First-principles data

We ran ωB97M-V//ωB97X-D3(BJ) on gaseous Co(CO)2(NO)(PH3) (name: dicarbonyl(nitrosyl)(phosphine)cobalt) (remark: spin-contaminated) and found that its contribution of cobalt 3d atomic orbitals to the molecular orbital that loses an electron on vertical ionization is 40 %, its contribution of oxygen 2p atomic orbitals to the molecular orbital that loses an electron on vertical ionization is 24 %, its contribution of nitrogen 2p atomic orbitals to the molecular orbital that loses an electron on vertical ionization is 23 %, its contribution of carbon 2p atomic orbitals to the molecular orbital that loses an electron on vertical ionization is 8 % and its √⟨r²⟩ of the orbital emptied upon vertical ionization is 1.7 Å.
When Sn diffusion along the Σ3(112)[1-10] symmetric tilt GB in fcc Rh is calculated with RPBE (remark: the same calculation in r2SCAN missed its lab check), the ΔE_seg (reference: most stable solute site in bulk Rh, negative = segregation favored) is -0.31 eV.
When wz-ZnO with a cation-site Ca concentration of 50% (unstressed, disorder represented by a single Zn24Ca24O48 quasirandom cell) is calculated with GGA-PBEsol (remark: not checked against measurements), the kt2 (electromechanical coupling) is 36.3 %.
We ran DD-PBE0 on HSE06 geometries on Hg on Sn's site in rutile SnO2 (P42/mnm) (charge -1, spin 1/2, about C2h symmetry, nucleus: Sn with 6 O at 2.03 to 2.08 Å, 3.72 Å from the atom with the most spin, mean of 2 alike) (remark: rough, as it's sensitive to the k-mesh; the isotropic part lacks core polarization) and found that its isotropic component of the tin-119 hyperfine tensor is 48.2 MHz and its axial component b of the tin-119 hyperfine tensor (A∥ = A_iso + 2b) is -3.17 MHz.
We ran HSE on interstitial Si near the interface of SiO2 on Si(001) (model 3) (d = 4.2 Å into a-SiO2 (interface 1), coordination 4 O for charge +2 and 3 O + 1 Si for charge 0) (remark: one site in one model; shallow levels aren't counted; the defect moves or rebonds away from this site) and found that its stable charge state at the Si VBM is 1 e and its charge state of lowest formation energy at the Si conduction band minimum is 0.00 e.
We ran DD-PBE0 on HSE06 geometries on Y_{Zr}-F_{O} in monoclinic zirconium(IV) oxide (charge -1, spin 1/2, on the O site with 3 Zr at a mean 2.09 Å, about C1 symmetry, nucleus: Zr with 6 O at 2.09 to 2.30 Å and 1 F at 2.18 Å, with the most spin) (remark: not checked against measurements) and found that its ⁹¹Zr quadrupole coupling constant CQ is -17.2 MHz.
We ran HSE06 ΔSCF on an O atom (bonded to 3 Al at 1.84 to 1.86 Å; 2.7 Å from the defect's centre; 5.0 Å into the amorphous Al2O3 from the interface at the Ga face (0001) of Al0.25Ga0.75N) at an O vacancy (charge +2; 3.6 Å into the amorphous Al2O3 from the interface at the Ga face (0001) of Al0.25Ga0.75N) in a stack of Al2O3/Al0.25Ga0.75N(0001) stack (remark: atoms' shifts narrowly missed their lab check; one small model of the interface; the glass has partly ordered; includes a wider rearrangement of the stack) and found that its XPS binding-energy shift of O 1s from the same atom's defect-free value is 1.35 eV.
We ran r²SCAN ΔSCF on HSE06 geometries on a Si atom (bonded to 3 O at 1.62 to 1.69 Å and 1 Si at 2.48 Å; 1.2 Å from the defect's centre; 3.7 Å into the amorphous SiO2 from the interface) at an O vacancy (charge 0; 2.6 Å into the amorphous SiO2 from the interface) in a stack of SiO2 on (1-100)-oriented SiC (4H polytype) (remark: atoms' shifts narrowly missed their lab check; one small model of the interface; the frozen core made Si's shifts 12% too large in test molecules) and found that its XPS binding-energy shift of Si 2p from the same atom's defect-free value is -0.80 eV.
We ran ωB97M(2) with measured sublimation enthalpies and rev-vdW-DF2's formation energy of the solid on the reaction [Al(N(CH3)2)3]2(g) + 1/2 [RhCl(CO)2]2(g) → RhAl(s) + Al(N(CH3)2)2Cl(g) + 4 CH3NCH2(g) + 2 CO(g) + 2 H2(g) (remark: the same calculation in ωB97M-V missed its lab check) and found that its ΔH_298K for the reaction is 5.51 eV.
When the reaction H2O* + O* → 2 OH* on Ir(111) precovered with 9.7 O per nm² (1.03 nm² cell) is calculated with RPBE//rev-vdW-DF2 (remark: not checked against measurements; the layer rearranges into a higher form than its reference, and a lower one may exist; the search may have missed a lower arrangement of the layer), the reaction energy E_rxn, non-interacting separate adsorbates is -0.05 eV.
We ran r²SCAN on an unsaturated bond on a Ga atom bonded to three As atoms, close to the interface of Al2O3 on In0.5Ga0.5As(110) (1.2 Å into the In0.5Ga0.5As from interface 1, the upper (110) face of In0.5Ga0.5As against Al2O3, total charge +1, reaction: Ga-H → bare Ga + H in a nearby bond) (remark: one path at one site in one model; the bonds that change differ from those named; only H's modes are counted; not checked against measurements) and found that its zero-point energy contribution to the forward reaction barrier for hydrogen (¹H) is -0.066 eV, its ΔE_ZPE‡ (forward, D) is -0.047 eV, its ZPE correction to the reverse activation energy (H) is -0.066 eV, its zero-point energy correction to the reverse barrier for deuterium is -0.047 eV, its reaction-energy shift from zero-point motion for ¹H is 0.000 eV and its ZPE correction to the reaction energy (D) is 0.000 eV.
We ran GGA-PBEsol on perovskite BaTiO3 with 1 Sr for Ba and 1 Hf for Ti in 8 formula units (one quasi-random cell, stress-free, space group R3m, pseudocubic axes a ≤ b ≤ c, single domain at 0 K and fixed strain) (remark: the same calculation in r2SCAN+rVV10 missed its lab check; the cell is polar, so this may be a frozen ferroelectric's response) and found that its minimum eigenvalue of the total (electronic + ionic) dielectric tensor is 34.7, its intermediate principal static dielectric constant is 55.0 and its largest principal component of the total (electronic + ionic) static dielectric tensor is 55.0.
We ran r²SCAN ΔSCF on an O atom (of a hydroxyl; neighbours Ga at 1.99 Å (which has 5 O), Zn at 2.25 Å (4 O), In at 2.28 Å (6 O); H at 1.003 Å; 1.0 Å from the defect) at interstitial H (charge +1; as a hydroxyl; nearest metals Zn at 2.3 Å, In at 2.4 Å, Ga at 2.6 Å, In at 2.6 Å and Ga at 2.8 Å) in amorphous In-Ga-Zn oxide (In:Ga:Zn = 1:2:1) (remark: a learned potential made the glass; without the cell's charged background, about 0.2 eV higher per unit of positive charge) and found that its O 1s BE shift vs. mean O BE of the defect-free film is 0.97 eV.
We ran RPBE on rescaled r²SCAN geometries on a freestanding 0.22-nm-thick (100)-oriented thin film of tantalum(III) nitride (Fm-3m) (1 monolayer, 300 K, transport along [001]) (remark: not checked against measurements) and found that its ballistic-limit G/W is 4.62 G₀/nm, its conductance per unit cross-section in the ballistic limit is 1.61 ×10¹⁵ S/m², its conductance per unit cross section relative to bulk in the ballistic limit is 1.11, its conductivity ratio σ/σ_bulk assuming equal, constant relaxation times is 0.757 and its majority-spin ballistic conductance fraction G_maj/(G_maj + G_min) is 53 %.
We ran LAK on r²SCAN geometries on an O atom (bonded to 4 In; 3.29 Å from the defect) at an O vacancy holding one H (charge +1; as H on metal; the missing O was bonded to 4 In; nearest metals In at 2.2 Å, In at 2.3 Å, In at 2.3 Å, In at 2.6 Å and In at 3.9 Å) in amorphous In2O3 (remark: such values missed their lab check; a learned potential made the glass) and found that its electric quadrupole coupling constant C_Q of the O-17 nucleus is 2.16 MHz.
We ran HISS on the F_O defect in a-In-Ga-Zn-O with a cation ratio of In:Ga:Zn = 4:2:3 (in place of an O atom that had three In nearest neighbors at 2.07, 2.10 and 2.17 Å) (remark: a learned potential made the glass; not checked against measurements; one site in one model) and found that its Fermi level, counted upwards from the conduction band minimum, at which the ion takes two electrons and parts into a neutral O vacancy and a distant ion (charge +1) is 0.40 eV.